formula, space group, system, method, remark, result
intermetallic TaAg₃, #123, -, r2SCAN, -, average volume per atom 17.7 Å³ per atom
HgBa₂PSb, #2, "neutral interstitial oxygen, 30-atom cell", evGW0@r2SCAN, -, theoretical maximum gap around the Fermi energy 0.732 eV; theoretical occupied-unoccupied gap 0.732 eV
ordered AgAlSTe₀.₅Se₀.₅, #1, -, rSCAN, doubtful: it includes the strain energy of another functional's geometry, ΔE_f -0.74 eV per atom
ordered Mg₀.₅Cd₀.₂₅Zn₀.₂₅Se, #121, "(100) face, 5.9 Å film", HSE06, -, ionization potential (IP) 6.59 eV
scandium palladium silicide (Sc₂PdSi₂), -, "film with its surfaces parallel to the (100) planes, about 13 Å thick (on the ordered crystal's own axes), with Zr for the outermost Sc", PBEsol, -, DOS within ~0.2 eV of E_F 0.545 states/eV per atom
Au3In4Sb2, Immm, "(100) surface, 9.3 Å film", r2SCAN, -, DOS within ~0.2 eV of E_F 0.344 states/eV per atom
ZnSiO₃, #62, "silicon-site indium, 25% In", MVS, "doubtful: the moment doesn't fit the electron count, so bands are partly filled on this k-mesh", total magnetic moment per cell 0.896 μB; maximum site-projected spin moment 0.206 μB
La5Ga2Sn, I4/mcm, "neutral H interstitial, 32-atom cell, from the pure elements", PBEsol, -, E_f -0.91 eV
Cd₃Se₂Te, #43, "selenium-site sulfur (site 2 of 3), 1 in 8", r2SCAN, -, "cell length a 8.845 angstrom; b lattice parameter 26.54 angstrom; c-axis lattice parameter 12.49 angstrom; ⟨d_NN⟩ (dopant site, 4-fold coordination) 2.568 angstrom; per-atom volume change ΔV/V_0 -1.029 %"
V, Im-3m, "Bi substituting for V, 1 in 32", MS-B86bl, doubtful: it includes the strain energy of another functional's geometry, substitution energy E_sub 0.31 eV
CrLi₂O₂F, #164, "neutral fluorine vacancy defect, 24-atom cell, from the pure elements", N12, not the ground state, E_f 6.49 eV
potassium silver cadmium selenide (KAgCdSe₂), #2, "silver-site lithium (site 2 of 2), 1 in 6", LDA, doubtful: it includes the strain energy of another functional's geometry, substitution energy E_sub -1.58 eV